DFT results

Formula; Symmetry; System; Method; Remark; Result
2H-molybdenum ditelluride; P63/mmc, no. 194; interstitial phosphorus atom; DD-RSH-CAM; "a lower state may be missing; not converged with the cell's size; this method missed its lab check on levels"; emission width at 300 K (hole capture at charge 0) 0.18 eV
zinc-blende aluminum arsenide; -; copper at the aluminum position; HSE06; this method missed its lab check on levels; emission width at 300 K (electron capture at charge -1) 0.23 eV
2H-MoS2; P63/mmc; Mn on Mo's site; HSE06; this method missed its lab check on levels; emission width at 300 K (electron capture at charge 0) 0.16 eV
cassiterite (tin dioxide); -; aluminum at the tin position; HSE06; "a charge may not be stable; not checked against measurements"; emission width at 300 K (electron capture at charge 0) 0.68 eV
h-boron nitride; P63/mmc, no. 194; yttrium at the boron position; HSE06; -; emission width at 300 K (electron capture at charge +1) 0.67 eV
3C-silicon carbide; -; scandium at the silicon position; DD-RSH-CAM; this method missed its lab check on levels; emission width at 300 K (electron capture at charge 0) 0.49 eV
wurtzite aluminum nitride; -; nickel at the aluminum position; DD-RSH-CAM; this method missed its lab check on levels; emission width at 300 K (electron capture at charge 0) 0.67 eV
sinoite (disilicon dinitride oxide); -; titanium at the silicon position; DD-RSH-CAM; this method missed its lab check on levels; emission width at 300 K (hole capture at charge -1) 0.81 eV
cristobalite-like GeSe2; I-42d; Fe on Ge's site; HSE06; this method missed its lab check on levels; emission width at 300 K (hole capture at charge -2) 0.25 eV
rhombohedral ZnInGaO4 (indium gallium zinc oxide); R3m, no. 160; vanadium at the zinc position; DD-RSH-CAM; this method missed its lab check on levels; emission width at 300 K (electron capture at charge +3) 0.84 eV
cubic C (carbon); Fd-3m, no. 227; interstitial palladium atom; DD-RSH-CAM; "a lower state may be missing; not converged with the cell's size; this method missed its lab check on levels"; emission width at 300 K (hole capture at charge -1) 0.34 eV
triclinic HfZrO4 (HZO); P-1, no. 2; interstitial tungsten atom, ordered alloy; HSE06; "a lower state may be missing; this method missed its lab check on levels"; emission width at 300 K (electron capture at charge +4) 0.64 eV
rhombohedral barium titanate; R3m, no. 160; boron at the oxygen position; HSE06; an unsure finite-size correction; emission width at 300 K (hole capture at charge +4) 0.67 eV
wurtzite cadmium sulfide; -; tantalum at the cadmium position; DD-RSH-CAM; -; emission width at 300 K (electron capture at charge +3) 0.36 eV
bixbyite In2O3; Ia-3; interstitial Ti; HSE06; "a lower state may be missing; this method missed its lab check on levels"; emission width at 300 K (hole capture at charge +3) 0.71 eV
ferroelectric lithium tantalate; -; magnesium at the lithium position; DD-RSH-CAM; this method missed its lab check on levels; emission width at 300 K (hole capture at charge 0) 0.69 eV
α-quartz silica; -; cerium at the silicon position; HSE06; not checked against measurements; emission width at 300 K (hole capture at charge -1) 0.81 eV
rutile (titanium dioxide); -; iridium at the titanium position; DD-RSH-CAM; -; emission width at 300 K (hole capture at charge -1) 0.61 eV
beta-Ga2O3; C2/m; Nb on Ga's site, on the 4i site with 6 O neighbours at a mean 2.00 Å; HSE06; a lower state may be missing; emission width at 300 K (hole capture at charge +1) 0.70 eV
cubic MgO (magnesium oxide); Fm-3m, no. 225; platinum at the magnesium position; HSE06; -; emission width at 300 K (hole capture at charge 0) 0.79 eV
baddeleyite (zirconia); -; interstitial potassium atom; HSE06; "a lower state may be missing; the carriers may be the host's own; this method missed its lab check on levels"; emission width at 300 K (hole capture at charge 0) 0.56 eV
CaF2; Fm-3m; S on F's site; DD-RSH-CAM; this method missed its lab check on levels; emission width at 300 K (hole capture at charge -1) 0.74 eV
zinc-blende gallium phosphide; F-43m, no. 216; interstitial nickel atom; HSE06; "a lower state may be missing; this method missed its lab check on levels"; emission width at 300 K (electron capture at charge +1) 0.25 eV
monoclinic GaAl7N8; Cm, no. 8; chromium at the gallium position, ordered alloy; HSE06; this method missed its lab check on levels; emission width at 300 K (electron capture at charge +1) 0.69 eV